Calculated properties

LaScMoO₆ (#149)
functional: r²SCAN
electrons per atom (filled shells, La 5d): 1.0
band centre from the valence band top (filled shells, La 5d): -2.48 eV
electrons per atom (filled shells, La 4f): 0.2
band centre from the valence band top (filled shells, La 4f): -1.38 eV
electrons per atom (filled shells, Sc 3d): 1.2
band centre from the valence band top (filled shells, Sc 3d): -2.32 eV

CaSc₂Pd₃ (#123)
functional: r²SCAN
energy of formation: -0.8 eV per atom

Li₂CoCrS₄ (#12)
functional: r²SCAN
mean electron mass: 0.82 electron masses

Mg2SnGeN4 (Pmn21)
functional: r²SCAN with spin–orbit coupling
valence spin splitting: 3 meV
conduction spin splitting: 0.00 meV

Ni2PtSb6 (P-31m), 121Sb Mössbauer spectrum
functional: r²SCAN
isomer shift against InSb (Sb): -0.90 mm/s
quadrupole coupling (Sb): -5.56 mm/s
field gradient Vzz (Sb): 12.7 ×10²¹ V/m²
field gradient's asymmetry (Sb): 0.60

RbUWO₆ (#74)
functional: r²SCAN+U
mean Bader charge (Rb): 0.93 e
mean Bader charge (U): 2.90 e
mean Bader charge (W): 3.28 e
mean Bader charge (O): -1.18 e

Sr₃Fe₃TaSi₂O₁₄ (#150)
functional: r²SCAN+U
hole mass (in the ab plane): 6.8 m_e
hole mass (along c): 3.8 m_e

Y₂Ir₅P₂ (#123)
functional: r²SCAN
nearest neighbours (Ir–P): 2.31 Å
nearest neighbours (Y–Ir): 2.89 Å